Simulation summary

Hf2V3Rh (R-3m), -1% biaxial strain in the (0001) plane by PBEsol => density of states within about 0.2 eV of the Fermi level 0.735 states/eV per atom, energy relative to the unstrained cell 2.365 meV/atom, mean in-plane stress, positive in tension -2.368 GPa
RuPt3Al4 (P4/mmm) by r²SCAN => density of states within about 0.2 eV of the Fermi level 0.255 states/eV per atom, shear modulus (Hill average) 77.01 GPa, Young's modulus (Hill average) 206.0 GPa, elastic constant C11 318.1 GPa, elastic constant C12 134.4 GPa, elastic constant C13 189.9 GPa
CoPt3Al2 (P4mm), on the lattice of CoNi3Al2 by r²SCAN => density of states within about 0.2 eV of the Fermi level 0.433 states/eV per atom
Ca2Ni2O5 (P4/mmm), +3.6% biaxial strain in the (110) plane by r²SCAN (remark: doubtful) => density of states within about 0.2 eV of the Fermi level 0.385 states/eV per atom
V4Cr (R-3m) by AM05 => density of states within about 0.2 eV of the Fermi level 1.399 states/eV per atom
molybdenum diphosphide (Cmc21), -1.5% uniaxial strain along [100] by PBEsol => density of states within about 0.2 eV of the Fermi level 0.158 states/eV per atom, energy relative to the unstrained cell 2.958 meV/atom, uniaxial stress, positive in tension -4.395 GPa
CaCu3PdZn2 (Fmm2), +0.8% biaxial strain in the (001) plane by PBEsol (remark: doubtful) => density of states within about 0.2 eV of the Fermi level 0.363 states/eV per atom
Mg2Au5P2 (P4/mmm), on the lattice of Mg2Pd5P2 by MS-B86bl => density of states within about 0.2 eV of the Fermi level 0.201 states/eV per atom